First-principles data

crystal  symmetry  system  method  remark  substitution energy E_sub [eV]
monoclinic Gd2O3  No. 12  Sc dopant on a Gd site (Sc_Gd) (site 1 of 3), on 1 of 12 sublattice sites  N12  doubtful: it includes the strain energy of another functional's geometry  0.4
In3Ga3Al2As8  Cm  Er substituting for Al (site 1 of 2), 1 in 6  PBEsol  -  -0.3
In3Ga2N5  I-4m2  O substituting for N (next to 4 Ga), 1 in 25  r2SCAN  -  -2.0
Ga4Al4Te3Se5  No. 156  P dopant on a Se site (P_Se) (site 2 of 5), on 1 of 20 sublattice sites  r²SCAN+D4  doubtful: it includes the strain energy of another functional's geometry  1.6
Ti4SnC2Se  No. 187  Hf dopant on a Ti site (Hf_Ti) (site 1 of 2), on 1 of 16 sublattice sites  PBEsol  -  0.2
rhombohedral BaBiO3  -  Y dopant on a Bi site (Y_Bi) (site 1 of 2), on 1 of 6 sublattice sites  HSE06  -  -6.9
Th3P4-type Zr3N4  -  Mn dopant on a Zr site (Mn_Zr), on 1 of 12 sublattice sites  LDA  doubtful: it includes the strain energy of another functional's geometry  5.8
Ca4Zn3Sn  No. 166  In dopant on a Zn site (In_Zn) (8-fold site), on 1 of 12 sublattice sites  HSE06  -  -0.8